Calculated properties

Formula & Space group & Theory & Shortest Mn–Pd distance [Å] & Distance between nearest palladium atoms [Å] & Shortest Pd–Sb distance [Å] \\
\hline
Mn2Pd9Sb & P4/mmm & r2SCAN & 2.74 & 2.76 & 2.80 \\